Calculated properties

When the Ca<sub>Ga</sub> defect in wurtzite GaN (overall spin moment 1 μB when the defect charge is 0, 0 μB when it is -1) is calculated with r²SCAN (remark: such energies were too low in their lab check), the vertical emission energy for radiative capture of an electron by the defect in charge state 0 is 1.99 eV and the optical ionization energy (vertical) for hole detrapping from charge 0 is 0.38 eV.

When the Co<sub>Hf</sub> defect in monoclinic HfO<sub>2</sub> (overall spin moment 4 μB when the defect charge is -1, 3 μB when it is -2) is calculated with r²SCAN (remark: such energies were too low in their lab check), the vertical emission energy for radiative capture of an electron by the defect in charge state -1 is 1.94 eV and the E<sub>abs</sub> for electron photoemission to the conduction band from q = -2 (vertical) is 3.59 eV.

We ran r²SCAN on the (Pt<sub>Si</sub> + H<sub>i</sub>) complex in c-Si (overall spin moment 0 μB when the defect charge is +1, 1 μB when it is 0) (remark: such energies were too low in their lab check) and found that its vertical emission energy for radiative capture of an electron by the defect in charge state +1 is 0.49 eV, its E<sub>abs</sub> for electron photoemission to the conduction band from q = 0 (vertical) is 0.69 eV, its vertical photoluminescence energy for hole capture at charge 0 is 0.08 eV and its optical ionization energy (vertical) for hole detrapping from charge +1 is 0.29 eV.

When the Be<sub>C</sub> defect in 4H-SiC (at the k site of C, total magnetic moment 1 μ_B for q = -1 and 0 μ_B for q = -2) is calculated with HSE06 (remark: the same atoms are lower as another defect; such energies were too low in their lab check), the vertical emission energy for radiative capture of an electron by the defect in charge state -1 is 0.51 eV, the E<sub>abs</sub> for electron photoemission to the conduction band from q = -2 (vertical) is 1.34 eV, the vertical photoluminescence energy for hole capture at charge -2 is 1.81 eV and the optical ionization energy (vertical) for hole detrapping from charge -1 is 2.63 eV.

When the Na<sub>i</sub> defect in alpha-quartz SiO<sub>2</sub> (space group #154) (N↑ − N↓ equivalent to 1 μB at q = 0 and 0 μB at q = -1, higher-lying local minimum at q = 0) is calculated with HSE06 (remark: one charge is never the lowest (negative U); such energies were too low in their lab check), the vertical emission energy for radiative capture of an electron by the defect in charge state 0 is 0.09 eV, the E<sub>abs</sub> for electron photoemission to the conduction band from q = -1 (vertical) is 5.17 eV, the vertical photoluminescence energy for hole capture at charge -1 is 2.65 eV and the optical ionization energy (vertical) for hole detrapping from charge 0 is 7.73 eV.